Simulation summary

Task: estimate the DFT-HSE06 result for CuGa3As2Se2 [P-4m2].
Answer: HSE06 BTE lattice thermal conductivity κL in the best-conducting direction at 300 K 11.57 W/mK

Task: estimate the DFT-HSE06 result for ZnHg₂MgSe₄ [I-4, tetragonal] (temperature: 300).
Answer: HSE06 BTE lattice thermal conductivity κL in the best-conducting direction at 300 K 1.36 W/mK, directionally averaged lattice thermal conductivity κL of the isotopically pure crystal at 300 K from the HSE06 phonon BTE 1.33 W/mK, four-phonon scattering fraction for heat-carrying phonons at 300 K (BTE, HSE06) 29.9 %, Λ at κ_cum/κL = 0.5 (HSE06 phonon BTE, 300 K) 82.4 nm, a-axis lattice thermal conductivity at 300 K (BTE, HSE06) 1.29 W/mK and κph,b (300 K, HSE06 BTE) 1.29 W/mK

Task: estimate the DFT-HSE06 result for ScTeS [Cmcm, orthorhombic] (temperature: 300) (remark: without scattering by electrons; metallic, and in good metals electrons carry most of the heat; the lattice part leaves out scattering by electrons, so may be too high).
Answer: HSE06 BTE lattice thermal conductivity κL in the best-conducting direction at 300 K 7.91 W/mK, directionally averaged lattice thermal conductivity κL of the isotopically pure crystal at 300 K from the HSE06 phonon BTE 5.85 W/mK, a-axis lattice thermal conductivity at 300 K (BTE, HSE06) 7.03 W/mK, κph,b (300 K, HSE06 BTE) 2.32 W/mK and component of the lattice thermal conductivity tensor along c at 300 K (DFT-HSE06, BTE) 7.91 W/mK

Task: estimate the DFT-HSE06 result for SnZnCu₂Te₂Se₂ [C2, monoclinic] (temperature: 300).
Answer: HSE06 BTE lattice thermal conductivity κL in the best-conducting direction at 300 K 5.64 W/mK, directionally averaged lattice thermal conductivity κL of the isotopically pure crystal at 300 K from the HSE06 phonon BTE 5.41 W/mK, four-phonon scattering fraction for heat-carrying phonons at 300 K (BTE, HSE06) 13.6 %, Λ at κ_cum/κL = 0.5 (HSE06 phonon BTE, 300 K) 107.2 nm, a-axis lattice thermal conductivity at 300 K (BTE, HSE06) 5.22 W/mK and κph,b (300 K, HSE06 BTE) 5.47 W/mK

Task: estimate the DFT-HSE06 result for Mg₂SrF₆ [P-31m, trigonal] (temperature: 300).
Answer: HSE06 BTE lattice thermal conductivity κL in the best-conducting direction at 300 K 6.28 W/mK, directionally averaged lattice thermal conductivity κL of the isotopically pure crystal at 300 K from the HSE06 phonon BTE 5.69 W/mK, four-phonon scattering fraction for heat-carrying phonons at 300 K (BTE, HSE06) 7.0 %, Λ at κ_cum/κL = 0.5 (HSE06 phonon BTE, 300 K) 21.8 nm, a-axis lattice thermal conductivity at 300 K (BTE, HSE06) 6.28 W/mK and κph,b (300 K, HSE06 BTE) 6.28 W/mK

Task: estimate the DFT-HSE06 result for Mo₂SiO₈ [P2/c, monoclinic].
Answer: HSE06 BTE lattice thermal conductivity κL in the best-conducting direction at 300 K 10.89 W/mK

Task: estimate the DFT-HSE06 result for Nb₃InO₉ [P2₁, monoclinic].
Answer: HSE06 BTE lattice thermal conductivity κL in the best-conducting direction at 300 K 1.78 W/mK

Task: estimate the DFT-HSE06 result for Al₄InCuS₈ [F-43m, cubic] (temperature: 300).
Answer: HSE06 BTE lattice thermal conductivity κL in the best-conducting direction at 300 K 6.73 W/mK, directionally averaged lattice thermal conductivity κL of the isotopically pure crystal at 300 K from the HSE06 phonon BTE 6.75 W/mK, four-phonon scattering fraction for heat-carrying phonons at 300 K (BTE, HSE06) 5.3 %, Λ at κ_cum/κL = 0.5 (HSE06 phonon BTE, 300 K) 98.8 nm, a-axis lattice thermal conductivity at 300 K (BTE, HSE06) 6.73 W/mK and κph,b (300 K, HSE06 BTE) 6.73 W/mK

Q: What does DFT-HSE06 give for defect chalcopyrite zinc thiogallate?
A: The HSE06 BTE lattice thermal conductivity κL in the best-conducting direction at 300 K is 18.91 W/mK.

Task: estimate the DFT-HSE06 result for Sc₆TeO₁₂ [R-3, rhombohedral] (temperature: 300).
Answer: HSE06 BTE lattice thermal conductivity κL in the best-conducting direction at 300 K 9.52 W/mK, directionally averaged lattice thermal conductivity κL of the isotopically pure crystal at 300 K from the HSE06 phonon BTE 7.96 W/mK, four-phonon scattering fraction for heat-carrying phonons at 300 K (BTE, HSE06) 12.0 %, Λ at κ_cum/κL = 0.5 (HSE06 phonon BTE, 300 K) 55.7 nm, a-axis lattice thermal conductivity at 300 K (BTE, HSE06) 7.16 W/mK and κph,b (300 K, HSE06 BTE) 7.16 W/mK

Q: What does DFT-HSE06 give for In₂Ba₃P₄ [C2/c, monoclinic]?
A: The HSE06 BTE lattice thermal conductivity κL in the best-conducting direction at 300 K is 1.37 W/mK.

Task: estimate the DFT-HSE06 result for Ca₄Sb₂O₉ [P-3c1, trigonal].
Answer: HSE06 BTE lattice thermal conductivity κL in the best-conducting direction at 300 K 5.13 W/mK

Q: What does DFT-HSE06 give for sinoite (disilicon dinitride oxide)?
A: The HSE06 BTE lattice thermal conductivity κL in the best-conducting direction at 300 K is 99.00 W/mK.

Q: What does DFT-HSE06 give for α-bismuth tetratitanate?
A: The HSE06 BTE lattice thermal conductivity κL in the best-conducting direction at 300 K is 3.24 W/mK.

Q: What does DFT-HSE06 give for MgCd2ZnTe4 [I-4]?
A: The HSE06 BTE lattice thermal conductivity κL in the best-conducting direction at 300 K is 5.45 W/mK and the relative increase in HSE06 κph at T = 300 K with all elements monoisotopic is 1.7 %.

Q: What does DFT-HSE06 give for ScCrO3 [Pnma] (temperature: 300) (remark: without scattering by spins)?
A: The HSE06 BTE lattice thermal conductivity κL in the best-conducting direction at 300 K is 6.60 W/mK, the directionally averaged lattice thermal conductivity κL of the isotopically pure crystal at 300 K from the HSE06 phonon BTE is 5.73 W/mK, the a-axis lattice thermal conductivity at 300 K (BTE, HSE06) is 6.60 W/mK, the κph,b (300 K, HSE06 BTE) is 5.38 W/mK and the component of the lattice thermal conductivity tensor along c at 300 K (DFT-HSE06, BTE) is 5.10 W/mK.

Q: What does DFT-HSE06 give for trisodium oxybromide [Pm-3m, cubic] (temperature: 300)?
A: The HSE06 BTE lattice thermal conductivity κL in the best-conducting direction at 300 K is 1.99 W/mK, the directionally averaged lattice thermal conductivity κL of the isotopically pure crystal at 300 K from the HSE06 phonon BTE is 1.99 W/mK, the four-phonon scattering fraction for heat-carrying phonons at 300 K (BTE, HSE06) is 29.8 %, the Λ at κ_cum/κL = 0.5 (HSE06 phonon BTE, 300 K) is 2.6 nm, the a-axis lattice thermal conductivity at 300 K (BTE, HSE06) is 1.99 W/mK and the κph,b (300 K, HSE06 BTE) is 1.99 W/mK.

Q: What does DFT-HSE06 give for β-lithium gallate?
A: The HSE06 BTE lattice thermal conductivity κL in the best-conducting direction at 300 K is 20.90 W/mK.

Q: What does DFT-HSE06 give for Cd₂Si₂As₃P [C2, monoclinic]?
A: The HSE06 BTE lattice thermal conductivity κL in the best-conducting direction at 300 K is 10.02 W/mK.

Q: What does DFT-HSE06 give for Cu2MgGeTe4 [I-42m]?
A: The HSE06 BTE lattice thermal conductivity κL in the best-conducting direction at 300 K is 6.03 W/mK.

Task: estimate the DFT-HSE06 result for AgLaCa₂F₈ [I4/mmm, tetragonal] (temperature: 300).
Answer: HSE06 BTE lattice thermal conductivity κL in the best-conducting direction at 300 K 2.16 W/mK, directionally averaged lattice thermal conductivity κL of the isotopically pure crystal at 300 K from the HSE06 phonon BTE 2.15 W/mK, four-phonon scattering fraction for heat-carrying phonons at 300 K (BTE, HSE06) 13.0 %, Λ at κ_cum/κL = 0.5 (HSE06 phonon BTE, 300 K) 13.2 nm, a-axis lattice thermal conductivity at 300 K (BTE, HSE06) 2.16 W/mK and κph,b (300 K, HSE06 BTE) 2.16 W/mK

Task: estimate the DFT-HSE06 result for hexagonal zinc metatitanate (temperature: 300).
Answer: HSE06 BTE lattice thermal conductivity κL in the best-conducting direction at 300 K 5.94 W/mK, directionally averaged lattice thermal conductivity κL of the isotopically pure crystal at 300 K from the HSE06 phonon BTE 5.59 W/mK, four-phonon scattering fraction for heat-carrying phonons at 300 K (BTE, HSE06) 14.4 %, Λ at κ_cum/κL = 0.5 (HSE06 phonon BTE, 300 K) 28.3 nm, a-axis lattice thermal conductivity at 300 K (BTE, HSE06) 5.94 W/mK and κph,b (300 K, HSE06 BTE) 5.94 W/mK

Q: What does DFT-HSE06 give for Ag2MgGeO4 [I-4] (temperature: 300)?
A: The HSE06 BTE lattice thermal conductivity κL in the best-conducting direction at 300 K is 1.07 W/mK, the directionally averaged lattice thermal conductivity κL of the isotopically pure crystal at 300 K from the HSE06 phonon BTE is 1.02 W/mK, the four-phonon scattering fraction for heat-carrying phonons at 300 K (BTE, HSE06) is 37.0 %, the Λ at κ_cum/κL = 0.5 (HSE06 phonon BTE, 300 K) is 2.9 nm, the a-axis lattice thermal conductivity at 300 K (BTE, HSE06) is 1.07 W/mK and the κph,b (300 K, HSE06 BTE) is 1.07 W/mK.

Q: What does DFT-HSE06 give for TaMg₂N₃ [Cmc2₁, orthorhombic]?
A: The HSE06 BTE lattice thermal conductivity κL in the best-conducting direction at 300 K is 36.09 W/mK.